MnNpO₆Sr₂ [#14] by r2SCAN+U -> electron effective mass 6.50 m_e